With PET-OMAD-S+D3(BJ) (machine-learned potential), we obtain for ordered AlSe0.5S0.5 in R3m, rhombohedral (R3m-type order, 17% pairs of dissimilar atoms) a total energy with respect to the R3m configuration with 33% unlike-atom pairs of -0.303 meV/atom. Calculations on NaScSTe in R3m, rhombohedral (R3m-type order, 50% pairs of dissimilar atoms) with r²SCANh (remark: doubtful: it includes the strain energy of another functional's geometry) yield a total energy with respect to the R3m configuration with 33% unlike-atom pairs of 10.42 meV/atom.